DFT results

PBEsol run on MoN2Ti3 in Imm2, (100) in-plane biaxial strain of -3% finished: E_strain = 21.35 meV atom⁻¹, average in-plane normal stress (+ tensile, − compressive) = -9.521 GPa
PBEsol run on ordered Ta0.6Nb0.4Ru in P4/mmm, (110) in-plane biaxial strain of -2% (remark: doubtful) finished: E_strain = 12.07 meV atom⁻¹
GFN1-xTB (tight binding) run on ordered Zr0.25Ti0.75O2 in P2/m, under biaxial strain of -3% in the (010) plane, other dimensions fixed finished: E_strain = 21.15 meV atom⁻¹, average in-plane normal stress (+ tensile, − compressive) = -12.30 GPa
PBE run on ordered Ga0.875Al0.125P0.375As0.625 in Cm, ε_[001] = +1.5%, uniaxial finished: E_strain = 1.656 meV atom⁻¹, uniaxial normal stress (compression negative) = 1.669 GPa
MACE-MPA-0 (machine-learned potential) run on Ge2Si2TaTi in F222, under biaxial strain of +1.6% in the (001) plane, other dimensions fixed finished: E_strain = 9.630 meV atom⁻¹, average in-plane normal stress (+ tensile, − compressive) = 6.072 GPa
PET-MAD-S 1.6+D3(BJ) (machine-learned potential) run on S5SeSn3 in P3m1, (0001) in-plane biaxial strain of +1.5% finished: E_strain = 5.096 meV atom⁻¹, average in-plane normal stress (+ tensile, − compressive) = 2.272 GPa
PBEsol run on ordered Ga0.75Al0.25As0.75Sb0.25 in Cm, strained +5.4% in shear between [010] and [100] finished: E_strain = 6.769 meV atom⁻¹, shear stress σ_s = 1.657 GPa
PET-OMat-S (machine-learned potential) run on CoGe4Ni2Pd in Pm, under biaxial strain of -3.6% in the (001) plane, other dimensions fixed finished: E_strain = 40.97 meV atom⁻¹, average in-plane normal stress (+ tensile, − compressive) = -14.03 GPa
r2SCAN run on Ge3O9Sb2, isolated sheet, +1.5% in-plane uniaxial strain perpendicular to the shortest lattice vector finished: E_strain = 0.343 meV atom⁻¹, uniaxial stress (tension positive) = 0.318 N/m
PBE run on MgSiO3 in R3c, +3% uniaxial strain along [0001] finished: E_strain = 7.562 meV atom⁻¹, uniaxial normal stress (compression negative) = 9.581 GPa
PBEsol run on Ge2Hf2NiPt in P-4m2, (001) in-plane biaxial strain of -1% finished: E_strain = 2.680 meV atom⁻¹, average in-plane normal stress (+ tensile, − compressive) = -2.468 GPa
PET-MAD-S 1.6 (machine-learned potential) run on NiPdSi2 in P2_1/m, (001) in-plane biaxial strain of +1.5% finished: E_strain = -11.37 meV atom⁻¹, average in-plane normal stress (+ tensile, − compressive) = 3.669 GPa
PBE run on 3C-SiC in F-43m, +1% biaxial strain in the (111) plane finished: E_strain = 3.511 meV atom⁻¹, average in-plane normal stress (+ tensile, − compressive) = 5.508 GPa
rigid-ion Morse (force field) run on MgZnO2 in P3m1, -1.5% biaxial strain in the (0001) plane finished: E_strain = 2.735 meV atom⁻¹, average in-plane normal stress (+ tensile, − compressive) = -2.578 GPa
PET-OMAD-S (machine-learned potential) run on ordered AlP0.25Sb0.25As0.5 in I-4, under biaxial strain of +2.4% in the (001) plane, other dimensions fixed finished: E_strain = 12.02 meV atom⁻¹, average in-plane normal stress (+ tensile, − compressive) = 3.236 GPa
rev-vdW-DF2 run on ordered W0.5Mo0.5Se1.5Te0.5 in P3m1, ε_[1-100] = -3%, uniaxial finished: E_strain = 10.57 meV atom⁻¹, uniaxial normal stress (compression negative) = -5.230 GPa
PET-OMAD-S+D3(BJ) (machine-learned potential) run on ordered Mg0.25Zn0.75O in P3m1, (0001) in-plane biaxial strain of +2.4% finished: E_strain = 7.869 meV atom⁻¹, average in-plane normal stress (+ tensile, − compressive) = 4.328 GPa
CHGNet 0.3.0 (machine-learned potential) run on Co3GeSi2Ti3 in P-6, (0001) in-plane biaxial strain of +2% finished: E_strain = 4.669 meV atom⁻¹, average in-plane normal stress (+ tensile, − compressive) = 2.662 GPa
PET-OMAD-S (machine-learned potential) run on AgCu2Pt in R-3m, +1.6% [0001] uniaxial strain, lateral dimensions fixed finished: E_strain = 2.595 meV atom⁻¹, uniaxial normal stress (compression negative) = 3.716 GPa
CHGNet 0.3.0 (machine-learned potential) run on CrNiAs in P-62m, +2.25% shear strain between [11-20] and [1-100] finished: E_strain = 0.443 meV atom⁻¹, shear stress σ_s = 0.501 GPa
MACE-MPA-0 (machine-learned potential) run on CoNiPt2Si4 in Pm, (001) in-plane biaxial strain of +0.5% finished: E_strain = 0.539 meV atom⁻¹, average in-plane normal stress (+ tensile, − compressive) = 1.267 GPa
PET-OMat-S (machine-learned potential) run on CoNiGeSi in Pm, +6.75% shear strain between [001] and [010] finished: E_strain = 15.81 meV atom⁻¹, shear stress σ_s = 5.922 GPa
PBEsol+D3(BJ) run on As3RbZn4 in P4/mmm, ε_[110] = +0.8%, uniaxial finished: E_strain = 0.203 meV atom⁻¹, uniaxial normal stress (compression negative) = 0.383 GPa
PET-OMat-S (machine-learned potential) run on Ni3S4 in Fd-3m, +3% [111] uniaxial strain, lateral dimensions fixed finished: E_strain = 7.196 meV atom⁻¹, uniaxial normal stress (compression negative) = 5.110 GPa
EAM (force field) run on WMoAl10 in P312, +0.75% uniaxial strain along [1-100] finished: E_strain = 0.190 meV atom⁻¹, uniaxial normal stress (compression negative) = 0.463 GPa
GFN1-xTB (tight binding) run on α-Sn in Fd-3m, +0.8% uniaxial strain along [001] finished: E_strain = 0.259 meV atom⁻¹, uniaxial normal stress (compression negative) = 0.278 GPa
CHGNet 0.3.0 (machine-learned potential) run on Au2Ba3 in R-3, under biaxial strain of +2% in the (0001) plane, other dimensions fixed finished: E_strain = 3.937 meV atom⁻¹, average in-plane normal stress (+ tensile, − compressive) = 0.775 GPa
r2SCAN run on brookite (O2Ti), (100) in-plane biaxial strain of +3% finished: E_strain = 17.55 meV atom⁻¹, average in-plane normal stress (+ tensile, − compressive) = 8.395 GPa
EAM (force field) run on PdAu in R-3m, +1.2% uniaxial strain along [1-100] finished: E_strain = 0.692 meV atom⁻¹, uniaxial normal stress (compression negative) = 1.160 GPa
MACE-MPA-0 (machine-learned potential) run on CaCd2P2 in P-3m1, ε_[11-20] = +1.6%, uniaxial finished: E_strain = 1.461 meV atom⁻¹, uniaxial normal stress (compression negative) = 1.262 GPa
PET-OMAD-S (machine-learned potential) run on Hf3ZrO8 in P-4m2, +3% biaxial strain in the (110) plane, other dimensions held finished: E_strain = 25.09 meV atom⁻¹, average in-plane normal stress (+ tensile, − compressive) = 11.34 GPa
r2SCAN run on ordered TiGe0.5Si1.5 in C222, ε_[001] = +1.5%, uniaxial finished: E_strain = 3.517 meV atom⁻¹, uniaxial normal stress (compression negative) = 5.362 GPa